Task: estimate the DFT-HSE06 result for Ac1 Ba2 O6 Ta1 (space group C2/m).
Answer: theoretical band gap 5.1 eV

Task: estimate the DFT-HSE06 result for PdPtI4 (space group P-1).
Answer: theoretical band gap 1.2 eV

Task: estimate the DFT-HSE06 result for As3 Ca1 Cu3 Mg2 (space group P4/nmm).
Answer: theoretical band gap 0.3 eV

Q: What does r2SCAN+U give for Cr1 F6 Na1 Pd1 (space group P42nm)?
A: The theoretical band gap is 1.8 eV.